Calculated properties

compound	system	functional	remark	electron barrier change ΔΦn upon polarization switching (away from the electrode minus toward it) [eV]
a shorted capacitor of polar (Pca21) HfO2 (111) between Ru(0001) electrodes	6 cation planes thick, hcp Ru strained to fit the film, abrupt single-domain model, polarization counted from cubic fluorite, with 1/2 O added for each outermost cation at its top interface, at the top electrode	PBEsol with a finer k-mesh on r²SCAN+rVV10 geometries	the same calculation in r2SCAN+rVV10 missed its lab check; includes any change in the interface's bonding	-0.11
polar Pca2_1 Hf0.5Zr0.5O2(001) slab between the Ti faces of two TiN(111) electrodes shorted together	8 cation planes thick, ordered alloy, rock-salt TiN strained to fit the film, abrupt single-domain model, polarization counted from cubic fluorite, with Mo in place of the metal of the electrode's first plane at its top interface, at the top electrode	PBEsol on r²SCAN+rVV10 geometries	the same calculation in r2SCAN+rVV10 missed its lab check; includes any change in the interface's bonding	-0.54
FE Hf0.5Zr0.5O2(001) (Pca2_1) between Si-terminated CoSi2(001) plates with no voltage across them	8 cation planes thick, ordered alloy, fluorite-type CoSi2 strained to fit the film, abrupt single-domain model, polarization counted from cubic fluorite, with 1/2 H added for each outermost cation at its top interface, at the bottom electrode	PBEsol with a finer k-mesh on r²SCAN+rVV10 geometries	the same calculation in r2SCAN+rVV10 missed its lab check; the electrode is strained by up to 5.1%; includes any change in the interface's bonding	-0.08
short-circuited Mo(110)/Hf0.5Zr0.5O2(001)/Mo(110) capacitor with a polar Pca2_1 film	8 cation planes thick, ordered alloy, bcc Mo strained to fit the film, abrupt single-domain model, polarization counted from cubic fluorite, with Sr in place of all the outermost cations and 1 O removed for each outermost cation at its top interface, at the bottom electrode	PBEsol on r²SCAN+rVV10 geometries	the same calculation in r2SCAN+rVV10 missed its lab check; includes any change in the interface's bonding	0.38
polar orthorhombic Hf0.5Zr0.5O2(111) thin film (space group Pca2_1) with rhodium (111) top and bottom electrodes shorted together	6 cation planes thick, ordered alloy, fcc Rh strained to fit the film, abrupt single-domain model, polarization counted from cubic fluorite, with 1/2 N added for each outermost cation at its top interface, at the top electrode	TASK on r²SCAN+rVV10 geometries	the same calculation in r2SCAN+rVV10 missed its lab check; includes any change in the interface's bonding	0.34